First-principles data

reaction Rh(CH2CHCHCH2)(Cp)* → Rh(Cp)* + CH2CHCHCH2* on Rh(100); RPBE//rev-vdW-DF2 (remark: an adsorbate's ring lies on the surface, and has nearly left its metal; it probably has a faster way to split); forward barrier Ea,fwd, referenced to the adsorbed reactant: 0.60 eV
reaction Ru(Me-amd)2(CO)2* → Ru(CH3NC(CH3)NCH2)(Me-amd)(CO)2* + H* on Ru(0001) precovered with 7.5 O per nm², 1.59 nm² cell, Me-amd: N,N'-dimethylacetamidinate; rev-vdW-DF2 (remark: this method missed its lab check on clean surfaces' barriers); forward barrier Ea,fwd, referenced to the adsorbed reactant: 0.45 eV; energy of the activated complex relative to the reactant in the gas phase: -3.05 eV
the reaction Ir(cyclo[C(CH2CH2)CHCHCHCH])(chd)* → Ir(chd)* + cyclo[C(CH2CH2)CHCHCHCH]* on Ir(100), chd: 1,3-cyclohexadiene; optB88-vdW//rev-vdW-DF2 (remark: the same calculation in rev-vdW-DF2 missed its lab check; an adsorbate's ring lies on the surface, and has nearly left its metal); forward barrier Ea,fwd, referenced to the adsorbed reactant: 0.89 eV
reaction MoO2(acac)2* → MoO(acac)2* + O* on Mo(321) precovered with 1.2 acac per nm², 1.67 nm² cell, acac: acetylacetonate; optB88-vdW//rev-vdW-DF2 (remark: the same calculation in rev-vdW-DF2 missed its lab check on clean surfaces' barriers; the saddle has no imaginary mode on a rigid slab); forward barrier Ea,fwd, referenced to the adsorbed reactant: 0.19 eV; energy of the activated complex relative to the reactant in the gas phase: -5.92 eV
the reaction SiF4* → SiF3* + F* on Co/Si-terminated CoSi2(110); rev-vdW-DF2 (remark: this method missed its lab check); forward barrier Ea,fwd, referenced to the adsorbed reactant: 0.88 eV; energy of the activated complex relative to the reactant in the gas phase: 0.66 eV
elementary step AlClI3* → AlClI2* + I* on the Al/Cu-terminated η2-CuAl(001) surface, with cell axes ordered b < c < a; optB88-vdW//rev-vdW-DF2 (remark: the same calculation in rev-vdW-DF2 missed its lab check); forward barrier Ea,fwd, referenced to the adsorbed reactant: 0.00 eV
reaction Ni(CH3CH(CH3)NCHCHNC(CH3)CH3)(iPr-dad)* → Ni(iPr-dad)* + CH3CH(CH3)NCHCHNC(CH3)CH3* on Ni(111), iPr-dad: 1,4-diisopropyl-1,4-diazabutadiene; RPBE//rev-vdW-DF2 (remark: close to its periodic image, so may depend on the cell's size; the saddle has no imaginary mode on a rigid slab); forward barrier Ea,fwd, referenced to the adsorbed reactant: 1.00 eV
the reaction AlI3* → AlI2* + I* on Al-terminated γ-TiAl(110) precovered with 17.5 F per nm², 1.37 nm² cell; optB88-vdW//rev-vdW-DF2 (remark: the same calculation in rev-vdW-DF2 missed its lab check on clean surfaces' barriers; the surface itself rearranges; the layer rearranges into a higher form than its reference, and a lower one may exist; it may split as it lands; the layer has a lower arrangement that the search missed; the layer rearranges into a lower form than its reference; the search may have missed a lower arrangement of the layer; may include a further rebuilding of the surface; the path may rise further; only an estimate, as no saddle converged); forward barrier Ea,fwd, referenced to the adsorbed reactant: 0.54 eV
Al(CH3)2Cl2* → Al(CH3)2Cl* + Cl* on θ-CuAl2(101) (Al/Cu-terminated); optB88-vdW//rev-vdW-DF2 (remark: the same calculation in rev-vdW-DF2 missed its lab check); forward barrier Ea,fwd, referenced to the adsorbed reactant: 0.26 eV
elementary step AlHI* + * → AlI* + H* on Ni2Al3(10-11) with Al termination; optB88-vdW//rev-vdW-DF2 (remark: the same calculation in rev-vdW-DF2 missed its lab check); forward barrier Ea,fwd, referenced to the adsorbed reactant: 0.30 eV
the reaction RhF6* → RhF5* + F* on Al/Rh-terminated RhAl(110) precovered with 15.8 Rh per nm², 1.01 nm² cell; optB88-vdW//rev-vdW-DF2 (remark: the same calculation in rev-vdW-DF2 missed its lab check on clean surfaces' barriers; the surface itself rearranges; the program warned about an electronic state); forward barrier Ea,fwd, referenced to the adsorbed reactant: 0.29 eV
the reaction Al(CH3)2Cl* → Al(CH3)Cl* + CH3* on Al-terminated Al3Ta(110) precovered with 8.6 CH3 per nm², 1.4 nm² cell; r2SCAN+rVV10//rev-vdW-DF2 (remark: the same calculation in rev-vdW-DF2 missed its lab check on clean surfaces' barriers; the layer has a lower arrangement that the search missed; the layer rearranges into a higher form than its reference, and a lower one may exist); forward barrier Ea,fwd, referenced to the adsorbed reactant: 2.78 eV; energy of the activated complex relative to the reactant in the gas phase: 2.16 eV